First-principles data

| Formula | Space group | Case | Functional | Computed band gap [eV] |
|---|---|---|---|---|
| Cu2GaZn3 | P-4m2, #115 | at the lattice parameters of Cu2GaAl3 | hybrid DFT (HSE06) | 0.00 |